1. VMn2Si (P4/mmm), -1.5% (001) biaxial strain: GGA-PBEsol strain perpendicular to the (001) plane 1.325 %
2. Be3Hg2Zn3S8 (P3m1): GGA-PBEsol V/N 18.6 Å³/atom
3. EuCu2Al (R-3m): r²SCAN V/N 19.9 Å³/atom
4. Mn2CoSi (F-43m): RPA@PBEsol (remark: doubtful: it includes the strain energy of another functional's geometry) E_f -0.29 eV per atom
5. MAX-phase niobium gallium carbide, uniaxially strained by +1.6% along [11-20]: r²SCAN V/N 14.5 Å³/atom
6. Cs2InH5 (P4/mmm): GGA-PBEsol V/N 20.9 Å³/atom
7. Pr2Zr2O5S2 (I4/mmm), at 10 gigapascals: HSE12 largest on-site spin moment 1.902 μB
8. CaAuZn2Ga (I4mm), on the lattice of SrAuZn2Ga: HSE computed bandgap energy 0.00 eV
9. LuAsO4 (P21/c): HSE average nearest-neighbor distance at the 6-coordinate As site 1.841 Å
10. Hg5STe4 (Imm2), +3% (010) biaxial strain, out-of-plane dimension fixed: GAM strain-induced change in total energy 11.44 meV per atom, average in-plane stress (σxx + σyy)/2 (tensile > 0) 1.652 GPa
11. Y3O2 (R-3m), with the lattice vectors of Y3N2: r²SCAN VRH shear modulus G 46.33 GPa, Hill Young's modulus EH 116.8 GPa, c11 158.5 GPa, c12 62.04 GPa, c13 40.36 GPa, c33 134.6 GPa
12. Mn2VGa3 (P4/mmm): PET-OMat-S (machine-learned potential) E_f -0.16 eV per atom
13. CdSnZn2O4 (P2/m): r²SCAN median optical excitation energy 4.580 eV
14. NbMoPt6 (P4/mmm): MACE-MPA-0 (machine-learned potential) VRH shear modulus G 91.02 GPa, Hill Young's modulus EH 244.7 GPa, c11 363.6 GPa, c12 206.4 GPa, c13 213.1 GPa, c33 362.8 GPa
15. TaW2Se4Te2 (P3m1): r²SCAN+rVV10 lattice constant a 3.377 Å, c-axis length 21.15 Å, ρ 8.899 g/cc, mean NN distance 2.623 Å
16. MgLa2MoO6 (R-3): PBEsol+DMFT largest screened d-shell local moment in the paramagnetic phase 1.727 μB, largest instantaneous d-shell magnetic moment 2.104 μB